Relaxed structures from a DFT study of the aqueous equilibrium [Ce(H2O)8]³⁺ + CO3²⁻ ⇌ [Ce(CO3)(H2O)7]⁺ + H2O; ligand, in any protonation state: carbonate

They can include metastable forms and fragments. Learned potentials proposed many of the starting structures.

A dissolved species (1 C, 1 Ce, 12 H and 9 O atoms, charge +1, doublet), relaxed in B3LYP-D4 in a continuum of water:
23
pbc="F F F"
Ce -0.35 -0.717 -0.124
O 0.715 0.556 -1.989
C 1.002 1.783 -2.059
O 0.708 2.667 -1.215
O 1.695 2.143 -3.167
O 1.115 1.13 1.117
O 2.051 -1.697 -0.053
O -2.748 -0.994 0.883
O -0.869 -2.42 -1.392
O -0.076 -1.796 2.237
O -1.684 1.521 -0.375
H -0.725 -1.527 2.906
H -2.97 -1.888 1.188
H 2.127 -2.659 0.05
H -1.003 -3.142 -2.016
H -0.96 2.15 -0.597
H 0.735 1.473 1.94
H 2.629 -1.32 0.63
H 1.869 3.1 -3.137
H 1.042 1.865 0.468
H -2.102 1.869 0.428
H 0.79 -1.688 2.661
H -2.99 -0.408 1.617

A dissolved species (1 C, 1 Ce, 14 H and 10 O atoms, charge +1, doublet), relaxed in B3LYP-D4 in a continuum of water:
26
pbc="F F F"
Ce 0.592 -0.02 -0.061
O -1.565 -0.791 -0.99
C -2.791 -0.598 -0.754
O -3.021 0.372 0.209
O -3.766 -1.158 -1.27
O 2.117 -0.915 1.428
O -0.886 0.151 2.061
O 1.028 1.05 -2.405
O 2.146 2.006 0.465
O -0.855 2.173 -0.22
O 1.822 -1.709 -1.585
O 0.16 -2.631 1.058
H -0.674 2.85 0.45
H 0.42 -3.348 0.46
H 2.273 -0.498 2.287
H 2.504 2.054 1.366
H 2.044 -2.54 -1.134
H 0.735 1.97 -2.497
H -0.877 -0.667 2.582
H 1.359 -1.974 -2.396
H -1.758 1.852 -0.032
H -3.978 0.478 0.343
H -1.788 0.213 1.687
H 1.941 1.037 -2.732
H 1.013 -2.253 1.405
H 1.805 2.894 0.275

A dissolved species (1 C, 1 Ce, 10 H and 8 O atoms, charge +1, doublet), relaxed in B3LYP-D4 in a continuum of water:
20
pbc="F F F"
Ce 0.544 -0.317 0.015
O -0.03 -0.033 -2.471
C 0.272 1.191 -2.476
O 0.691 1.806 -1.457
O 0.129 1.847 -3.643
O 0.864 1.623 1.69
O 2.623 -0.985 0.038
O -1.951 0.479 0.345
O 0.026 -1.499 2.27
O -0.699 -2.489 -0.626
H -0.837 -1.284 2.661
H -1.34 -2.425 -1.352
H 0.395 1.562 2.538
H 3.536 -1.286 0.101
H -2.641 -0.203 0.363
H 0.394 2.777 -3.529
H 0.66 2.507 1.346
H -1.166 -2.948 0.091
H 0.668 -1.371 2.987
H -2.137 1.048 1.108

A dissolved species (1 C, 1 Ce, 8 H and 7 O atoms, charge +1, doublet), relaxed in B3LYP-D4 in a continuum of water:
17
pbc="F F F"
Ce 0.245 0.306 0.048
O -1.116 -0.838 -1.811
C -0.3 -1.799 -1.895
O 0.733 -1.893 -1.177
O -0.515 -2.785 -2.783
O -0.097 -1.406 1.971
O -1.687 1.946 -0.265
O 1.738 1.403 -1.082
O 1.235 1.442 2.149
H -1.334 -2.605 -3.278
H -0.16 -2.335 1.696
H 0.541 -1.399 2.703
H -2.575 1.651 -0.006
H -1.595 2.842 0.098
H 2.633 1.65 -1.346
H 0.686 1.474 2.949
H 1.568 2.347 2.029

A dissolved species (1 C, 1 Ce, 12 H and 9 O atoms, charge +1, doublet), relaxed in B3LYP-D4 in a continuum of water:
23
pbc="F F F"
Ce 0.237 -0.362 0.197
O -0.971 1.98 0.39
C -1.344 1.966 -0.811
O -2.05 3.039 -1.236
O -1.1 1.027 -1.616
O 1.933 -0.387 -1.8
O 1.159 -2.145 1.092
O -2.186 -1.055 0.876
O -0.064 0.293 2.709
O 2.183 1.318 0.639
O -0.674 -2.048 -1.591
H -2.283 2.92 -2.174
H 2.364 0.463 -1.985
H 1.543 -0.663 -2.644
H 1.493 -2.941 1.519
H -2.348 -1.098 1.832
H -2.473 -1.914 0.529
H -0.215 1.237 2.87
H 0.649 0.038 3.315
H 3.069 0.925 0.681
H 2.082 1.802 1.475
H -0.063 -2.759 -1.84
H -0.943 -1.638 -2.428

A dissolved species (1 C, 1 Ce, 8 H and 7 O atoms, charge +1, doublet), relaxed in B3LYP-D4 in a continuum of water:
17
pbc="F F F"
Ce 0.4 0.204 0.105
O -0.162 -1.028 -2.093
C -0.618 0.027 -2.614
O -0.642 1.138 -2.014
O -1.11 0.002 -3.864
O 0.571 1.217 2.473
O 0.862 -2.203 0.802
O -2.024 0.46 1.056
O 2.439 0.881 -0.187
H -2.145 1.09 1.785
H 3.25 1.404 -0.186
H 1.416 -2.351 1.586
H -0.03 0.902 3.167
H -1.039 -0.9 -4.225
H 1.447 1.266 2.887
H 0.098 -2.792 0.911
H -2.714 0.682 0.41

A dissolved species (1 C, 1 Ce, 6 H and 6 O atoms, charge +1, doublet), relaxed in B3LYP-D4 in a continuum of water:
14
pbc="F F F"
Ce -0.268 -0.169 0.402
O -1.193 1.957 0.008
C -0.683 2.103 -1.197
O 0.047 1.082 -1.585
O -0.876 3.115 -1.901
O 1.426 0.574 2.108
O -2.339 -1.644 0.476
O 1.426 -1.513 -0.924
H -3.201 -1.217 0.343
H 2.036 -2.099 -0.446
H 2.051 -0.073 2.474
H -2.353 -2.44 -0.082
H 1.971 -1.036 -1.57
H 1.957 1.361 1.896

A dissolved species (1 C, 1 Ce, 6 H and 6 O atoms, charge +1, doublet), relaxed in B3LYP-D4 in a continuum of water:
14
pbc="F F F"
Ce -0.122 -0.127 0.482
O -1.179 1.95 0.172
C -0.799 2.094 -1.079
O -0.062 1.099 -1.524
O -1.109 3.08 -1.778
O 1.792 0.757 1.864
O -2.192 -1.611 0.488
O 1.555 -1.426 -0.914
H -3.037 -1.196 0.248
H 1.567 -1.255 -1.87
H 1.616 1.294 2.654
H -2.152 -2.434 -0.028
H 1.598 -2.392 -0.819
H 2.525 0.166 2.103

A dissolved species (1 C, 1 Ce, 12 H and 9 O atoms, charge +1, doublet), relaxed in B3LYP-D4 in a continuum of water:
23
pbc="F F F"
Ce 0.095 0.107 0.105
O 0.284 4.171 0.738
C 0.209 2.933 0.543
O 1.262 2.201 0.253
O -0.916 2.269 0.612
O 2.151 -0.972 1.285
O -2.412 -0.54 0.331
O -0.189 -2.312 -0.902
O 1.974 -0.248 -1.667
O -0.853 0.874 -2.187
O -0.31 -0.001 2.671
H 2.009 -1.419 2.134
H 2.665 -1.597 0.749
H -2.956 0.118 0.792
H -2.866 -0.695 -0.513
H 0.62 -2.829 -1.038
H -0.801 -2.912 -0.446
H 2.353 0.578 -2.006
H 1.736 -0.76 -2.456
H -1.744 1.258 -2.168
H -0.872 0.216 -2.899
H -1.121 0.437 2.976
H -0.318 -0.875 3.092

A dissolved species (1 C, 1 Ce, 10 H and 8 O atoms, charge +1, doublet), relaxed in B3LYP-D4 in a continuum of water:
20
pbc="F F F"
Ce -0.042 0.212 -0.133
O -0.598 1.914 -1.73
C -0.804 1.086 -2.729
O -0.618 -0.179 -2.432
O -1.148 1.472 -3.87
O 0.719 -0.536 2.267
O -2.416 -0.406 0.61
O 2.419 0.012 -0.762
O -0.043 -2.38 -0.286
O -0.008 2.343 1.324
H 0.625 -1.475 2.495
H 0.354 -0.053 3.025
H -2.805 0.087 1.35
H -2.567 -1.343 0.816
H 3.003 -0.5 -0.179
H 2.624 -0.287 -1.663
H -0.011 -2.737 -1.189
H 0.658 -2.847 0.196
H -0.002 3.197 0.864
H 0.659 2.421 2.025

A dissolved species (1 C, 1 Ce, 14 H and 10 O atoms, charge +1, doublet), relaxed in B3LYP-D4 in a continuum of water:
26
pbc="F F F"
Ce -0.08 -0.086 0.12
O 0.266 0.868 -3.649
C 0.454 -0.276 -3.105
O -0.358 -0.649 -2.133
O 1.429 -1.042 -3.414
O 1.617 1.31 1.497
O -1.732 -2.055 0.491
O 2.221 -0.939 -0.789
O -2.46 0.786 -0.465
O 0.933 -1.801 1.824
O 0.353 2.071 -1.212
O -1.288 0.518 2.358
H 1.634 1.163 2.456
H 1.574 2.273 1.386
H -2.671 -1.842 0.368
H -1.683 -2.529 1.336
H 2.566 -1.747 -0.378
H 2.089 -1.153 -1.749
H -2.785 1.554 0.031
H -2.564 1.021 -1.401
H 1.892 -1.712 1.947
H 0.557 -1.732 2.716
H 1.228 2.474 -1.103
H 0.292 1.813 -2.173
H -2.223 0.263 2.416
H -1.262 1.451 2.626

A dissolved species (1 C, 1 Ce, 14 H and 10 O atoms, charge +1, doublet), relaxed in B3LYP-D4 in a continuum of water:
26
pbc="F F F"
Ce -0.226 -0.03 -0.527
O 2.968 -2.477 1.887
C 2.343 -1.404 1.341
O 1.282 -1.614 0.688
O 2.889 -0.292 1.541
O -0.413 2.49 -1.181
O -2.511 0.355 -1.783
O -1.662 -2.129 0.09
O 0.585 1.274 1.758
O 2.223 0.949 -0.859
O -2.155 0.797 1.152
O 0.211 -0.967 -2.462
H 2.646 0.646 -0.023
H 0.35 -1.335 -3.342
H -1.323 2.822 -1.242
H -1.652 0.988 1.961
H 0.737 2.221 1.623
H -2.483 -2.198 -0.422
H -2.748 -0.323 -2.434
H 2.26 1.917 -0.827
H 2.466 -3.283 1.675
H 0.04 3.1 -0.577
H -3.298 0.463 -1.226
H 1.481 0.875 1.83
H -2.808 0.128 1.409
H -1.203 -2.972 -0.054

A dissolved species (1 C, 1 Ce, 14 H and 10 O atoms, charge +1, doublet), relaxed in B3LYP-D4 in a continuum of water:
26
pbc="F F F"
Ce -0.063 -0.03 0.008
O -2.121 -0.334 -1.304
C -1.603 -1.203 -2.131
O -0.348 -1.503 -1.901
O -2.255 -1.713 -3.079
O -0.183 1.91 -1.773
O -1.591 -1.79 1.25
O -1.899 1.546 1.006
O 1.255 2.135 0.835
O 1.368 -2.126 0.682
O 2.21 0.12 -1.326
O 0.419 -0.026 2.633
H 2.266 -0.548 -2.027
H 1.568 2.702 0.113
H -2.373 -1.937 0.694
H -0.187 -0.638 3.079
H -1.572 2.417 1.279
H -0.925 1.738 -2.375
H 1.874 -2.52 -0.045
H 2.04 1.963 1.378
H -1.16 -2.657 1.314
H -2.614 1.73 0.377
H 0.606 1.909 -2.338
H 0.263 0.833 3.057
H 2.019 -1.959 1.383
H 3.005 -0.017 -0.786

A dissolved species (1 C, 1 Ce, 12 H and 9 O atoms, charge +1, doublet), relaxed in B3LYP-D4 in a continuum of water:
23
pbc="F F F"
Ce -0.245 0.086 0.039
O -1.642 1.716 1.14
C -2.782 1.249 0.69
O -2.674 0.202 -0.089
O -3.888 1.768 0.983
O -0.34 -0.001 -2.573
O -0.343 -1.383 2.15
O -1.038 -2.306 -0.673
O 2.016 -1.188 -0.369
O 0.92 2.16 -1.014
O 1.314 1.116 1.881
H -0.444 -0.901 -2.921
H -0.448 -2.773 -1.285
H 1.545 1.999 -1.74
H 2.189 1.4 1.573
H 2.71 -0.693 -0.832
H 0.336 -1.248 2.83
H -1.911 -2.324 -1.097
H -0.426 -2.344 2.045
H 0.928 1.9 2.304
H 1.408 2.702 -0.374
H 2.444 -1.537 0.429
H 0.371 0.398 -3.099

A dissolved species (1 C, 1 Ce, 14 H and 10 O atoms, charge +1, doublet), relaxed in B3LYP-D4 in a continuum of water:
26
pbc="F F F"
Ce -0.567 0.167 0.112
O 1.721 -0.696 -0.73
C 2.646 -1.256 -0.081
O 3.755 -1.64 -0.761
O 2.648 -1.5 1.152
O 1.21 0.738 1.966
O -0.122 0.515 -2.522
O 0.12 2.66 -0.136
O -1.809 -1.826 -1.02
O -2.631 1.27 -1.096
O -2.032 0.531 1.776
O -0.064 -2.049 1.425
H 3.65 -1.409 -1.7
H 0.858 0.703 2.869
H 1.818 -0.033 1.888
H 0.808 0.239 -2.582
H -0.134 1.431 -2.84
H 0.358 3.109 0.691
H -0.541 3.232 -0.557
H -2.125 -2.515 -0.413
H -2.582 -1.579 -1.552
H -2.452 1.772 -1.906
H -3.148 1.868 -0.533
H -1.905 0.313 2.71
H 0.917 -2.008 1.504
H -0.399 -2.039 2.335

A dissolved species (1 C, 1 Ce, 12 H and 9 O atoms, charge +1, doublet), relaxed in B3LYP-D4 in a continuum of water:
23
pbc="F F F"
Ce 0.152 -0.067 0.472
O -0.018 1.431 -1.51
C 0.788 1.908 -2.361
O 0.276 2.763 -3.286
O 2.014 1.682 -2.451
O 1.358 -2.292 1.117
O -2.232 0.978 0.408
O -1.284 -1.349 2.253
O -1.153 -1.838 -0.963
O 0.765 1.217 2.131
O 2.504 -0.102 -0.557
H -0.678 2.87 -3.128
H 1.918 -2.704 0.44
H 0.793 -3.005 1.454
H -2.666 1.162 1.256
H -2.28 1.809 -0.092
H -2.118 -1.712 1.914
H -1.534 -0.828 3.033
H -1.134 -2.762 -0.669
H -2.088 -1.647 -1.141
H 0.934 1.733 2.928
H 2.456 0.588 -1.279
H 3.226 0.167 0.031

A dissolved species (1 C, 1 Ce, 16 H and 11 O atoms, charge +1, doublet), relaxed in B3LYP-D4 in a continuum of water:
29
pbc="F F F"
Ce 0.192 -0.139 0.083
O -2.067 0.707 0.08
C -2.728 1.57 -0.658
O -3.936 1.835 -0.402
O -2.091 2.129 -1.645
O -0.507 0.108 -2.402
O -1.058 -2.368 -0.518
O 1.718 -1.746 -1.356
O 1.312 -1.905 1.652
O -1.408 -0.759 2.172
O 0.333 2.395 -0.539
O 0.759 1.257 2.218
O 2.689 0.651 -0.141
H 0.201 0.377 -3.005
H -1.112 0.899 -2.316
H -2.017 -2.233 -0.578
H -0.945 -3.057 0.157
H 2.174 -1.311 -2.093
H 1.161 -2.424 -1.77
H 1.316 -1.669 2.594
H 2.235 -2.111 1.437
H -2.115 -0.272 1.698
H -1.694 -1.685 2.18
H -0.534 2.471 -1.029
H 1.022 2.597 -1.19
H 0.709 2.206 2.019
H 0.09 1.104 2.904
H 2.934 1.4 0.425
H 3.367 -0.024 0.022

A dissolved species (1 C, 1 Ce, 10 H and 8 O atoms, charge +1, doublet), relaxed in B3LYP-D4 in a continuum of water:
20
pbc="F F F"
Ce 0.211 -0.197 0.082
O 1.524 -2.188 0.407
C 2.068 -1.794 1.534
O 1.677 -0.608 1.94
O 2.894 -2.49 2.17
O -0.532 -1.757 -1.825
O -1.585 1.225 -1.202
O -1.957 -0.849 1.281
O 1.775 1.047 -1.49
O 0.124 1.95 1.513
H 1.669 0.911 -2.446
H -1.276 1.98 -1.727
H -0.118 2.794 1.1
H -2.683 -1.185 0.73
H -1.407 -1.643 -2.228
H 1.856 2.008 -1.372
H -2.362 -0.19 1.868
H -2.345 1.557 -0.699
H 0.88 2.147 2.089
H -0.412 -2.715 -1.723

A dissolved species (1 C, 1 Ce, 8 H and 7 O atoms, charge +1, doublet), relaxed in B3LYP-D4 in a continuum of water:
17
pbc="F F F"
Ce -0.027 0.035 0.045
O 1.582 -0.21 1.788
C 0.698 -0.435 2.731
O 1.01 -0.665 3.92
O -0.549 -0.4 2.313
O -2.572 -0.161 -0.112
O -0.263 2.517 -0.476
O -0.037 -2.256 -1.034
O 2.215 0.331 -1.204
H -3.01 -0.865 0.393
H -3.013 -0.146 -0.977
H -0.329 2.791 -1.405
H -0.954 3.013 -0.008
H 0.812 -2.659 -1.279
H -0.627 -2.408 -1.79
H 2.184 0.625 -2.129
H 2.88 0.893 -0.776

A dissolved species (1 C, 1 Ce, 16 H and 11 O atoms, charge +1, doublet), relaxed in B3LYP-D4 in a continuum of water:
29
pbc="F F F"
Ce 0.179 -0.163 0.062
O -2.076 0.678 0.022
C -2.73 1.534 -0.732
O -3.947 1.782 -0.505
O -2.077 2.102 -1.703
O -0.471 0.095 -2.434
O -1.051 -2.388 -0.528
O 1.749 -1.734 -1.357
O 1.37 -1.838 1.689
O -1.438 -0.784 2.141
O 0.312 2.387 -0.528
O 0.668 1.238 2.227
O 2.678 0.695 -0.064
H 0.256 0.373 -3.011
H -1.078 0.885 -2.355
H -2.014 -2.275 -0.557
H -0.901 -3.1 0.115
H 1.245 -2.347 -1.915
H 2.357 -1.282 -1.963
H 1.283 -1.623 2.632
H 2.321 -1.968 1.546
H -2.147 -0.31 1.659
H -1.714 -1.713 2.158
H -0.538 2.456 -1.047
H 1.021 2.603 -1.153
H 0.586 2.181 2.014
H -0.031 1.062 2.878
H 2.849 1.431 0.544
H 3.34 0.023 0.164

A dissolved species with 12 outer waters (1 C, 1 Ce, 38 H and 22 O atoms, charge +1, doublet), relaxed in B3LYP-D4 in a continuum of water:
62
pbc="F F F"
Ce -2.1 -0.046 -0.881
O -3.507 0.223 -2.873
C -2.701 -0.422 -3.67
O -1.614 -0.885 -3.118
O -2.954 -0.59 -4.898
O -1.622 2.505 -1.062
O -3.861 -1.678 0.103
O -1.543 0.379 1.654
O 2.616 0.471 1.784
O -0.877 -2.25 -0.23
O 0.501 0.312 -1.04
O 0.564 -1.347 2.054
H 0.852 -0.509 -1.475
H 2.353 1.403 1.562
H -4.103 -1.306 0.983
H 0.466 -1.55 3.017
H -0.777 -0.204 1.873
H -1.338 2.795 -0.159
H -0.174 -2.36 -0.91
H 3.069 0.532 2.639
H -3.454 -2.539 0.286
H -1.232 1.314 1.731
H -0.879 2.726 -1.645
H 1.301 -0.693 1.977
H -0.387 -2.036 0.593
H 0.854 0.284 -0.137
O -0.779 2.991 1.489
H -1.087 3.72 2.048
H 0.206 3.088 1.409
O -4.138 -0.084 2.312
H -3.164 0.074 2.335
H -4.447 -0.122 3.229
O -4.21 1.322 -0.068
H -4.383 1.029 0.853
H -4.031 2.273 -0.013
O 1.875 2.978 1.027
H 1.923 2.953 0.028
H 2.445 3.71 1.309
O 4.381 1.648 -2.124
H 5.095 2.277 -1.941
H 4.445 0.971 -1.407
O 1.859 2.66 -1.634
H 1.342 1.825 -1.57
H 2.772 2.359 -1.86
O 4.413 -0.276 -0.14
H 3.791 0.005 0.58
H 5.285 -0.327 0.282
O 2.075 -3.64 1.412
H 2.611 -3.818 2.199
H 1.532 -2.853 1.647
O 3.475 -2.811 -0.82
H 3.86 -1.936 -0.579
H 3.052 -3.136 0.011
O 1.214 -2.084 -2.039
H 2.092 -2.394 -1.679
H 1.208 -2.276 -2.988
O 0.168 -1.981 4.681
H 0.323 -1.25 5.3
H 0.755 -2.69 4.991
O -5.256 0.413 -5.863
H -4.415 0.059 -5.461
H -5.74 0.796 -5.117

A dissolved species with 12 outer waters (1 C, 1 Ce, 38 H and 22 O atoms, charge +1, doublet), relaxed in B3LYP-D4 in a continuum of water:
62
pbc="F F F"
Ce 0.036 0.528 0.501
O -2.013 0.719 -1.088
C -1.539 -0.153 -1.925
O -0.437 -0.736 -1.554
O -2.095 -0.409 -3.034
O 0.453 2.564 -1.162
O -1.823 -1.054 1.442
O -1.547 2.356 1.398
O 1.821 2.511 1.175
O 1.074 -1.728 1.348
O 2.285 0.054 -0.789
O 0.443 0.661 3.131
H 2.378 -0.915 -0.925
H 1.7 2.916 0.296
H -2.713 -0.713 1.185
H -0.223 0.119 3.626
H -1.066 2.928 2.035
H -0.394 3.017 -1.35
H 1.524 -2.195 0.61
H 2.717 2.099 1.178
H -1.772 -1.976 1.074
H -1.851 2.93 0.666
H 0.826 2.247 -2.022
H 0.328 1.592 3.415
H 1.788 -1.501 1.982
H 3.038 0.318 -0.213
O 0.27 3.428 3.181
H 0.475 4.197 3.732
H 0.999 3.334 2.524
O 2.866 -0.536 3.13
H 2.043 -0.02 3.318
H 3.2 -0.848 3.984
O 1.771 1.379 -3.218
H 2.049 0.795 -2.48
H 1.162 0.842 -3.777
O 2.274 -2.729 -0.952
H 3.01 -3.357 -1.003
H 1.511 -3.145 -1.416
O -1.886 -2.966 -4.084
H -2.77 -3.358 -4.035
H -1.988 -2.057 -3.709
O -1.412 -1.042 4.128
H -1.696 -1.118 3.182
H -2.167 -0.649 4.592
O -0.233 -3.34 -1.841
H -0.301 -2.346 -1.765
H -0.736 -3.515 -2.665
O -4.14 0.046 0.424
H -4.43 0.825 0.921
H -3.482 0.388 -0.23
O -1.738 -3.574 0.437
H -1.285 -4.175 1.048
H -1.194 -3.587 -0.39
O -2.206 3.361 -1.144
H -2.344 2.397 -1.323
H -2.866 3.845 -1.66
O 4.036 0.914 1.16
H 4.982 1.107 1.224
H 3.796 0.366 1.948
O -0.026 0.01 -4.847
H -0.791 -0.2 -4.26
H 0.308 -0.852 -5.135
